Calculated properties

SnNiMg14 in P-6m2, #187, Ni_Mg^{0} (next to 10 Mg, 1 Ni and 1 Sn), 32-atom cell, μ_i = μ_i(pure element)
functional: MACE-MPA-0 (machine-learned potential)
energy of formation: 0.2 eV

Sc2MgGeO6 in R3, #146, O_i^{0}, 40-atom supercell
functional: r2SCAN
maximum displacement of a host atom from its unrelaxed position: 0.673 Å

Pt2YMg4 in P4_2/mnm, #136
functional: TM
calculated electronic band gap: 0.0 eV

alpha-Cu2BaSe2, (010) slab, thickness t = 8.3 Å
functional: PBEsol
ionization energy: 3.7 eV

Al2MnCr in P4mm, #99, (110) slab, thickness t = 10.2 Å
functional: r2SCAN
electron work function: 4.6 eV

Ti2PBi in P6_3/mmc, #194
functional: EV93
density of electronic states g(E) within roughly 0.2 eV on either side of the Fermi level: 0.427 states/eV per atom

GaNi2Y2 in Immm, #71, (100) slab, thickness t = 8.3 Å
functional: LDA
density of electronic states g(E) within roughly 0.2 eV on either side of the Fermi level: 0.868 states/eV per atom

Mg2Pb5S7 in C2/m, neutral S interstitial, 42-atom cell, from the pure elements
functional: PBEsol
energy of formation: 1.5 eV

Pt8Ge in I4/mmm, (100) surface, 16.5 Å film
functional: r2SCAN
density of electronic states g(E) within roughly 0.2 eV on either side of the Fermi level: 0.981 states/eV per atom

SnAg2Se3 in Cm, #8, V_Se^{0} (next to 3 Ag and 1 Sn), 36-atom cell, μ_i = μ_i(pure element)
functional: PBEsol
energy of formation: 1.0 eV

Al4NiCoRu2 in P4/mmm, #123
functional: OFR2
density of electronic states g(E) within roughly 0.4 eV on either side of the Fermi level: 0.290 states/eV per atom

TiTa in P4/nmm, (100) surface, 8.2 Å film
functional: LDA
density of electronic states g(E) within roughly 0.2 eV on either side of the Fermi level: 1.462 states/eV per atom